DFT results

an isolated Fe adatom at the B-type step (triangular microfacet) on Hf(0001) was studied in transition-state theory on PBEsol (remark: the same calculation in r2SCAN+rVV10 missed its lab check on barriers; the adatom is metastable, as it's lower once it enters or rearranges the surface; functionals disagree on its spin; the prefactor is assumed, and may be tenfold off), where its frequency per pathway of exchange descent at the step edge at 25 °C equals 3.1e+07 s⁻¹, its frequency per pathway of exchange descent at the step edge at 100 °C equals 3.6e+08 s⁻¹, its frequency per pathway of exchange descent at the step edge at 250 °C equals 6.2e+09 s⁻¹ and its frequency per pathway of exchange descent at the step edge at 400 °C equals 3e+10 s⁻¹.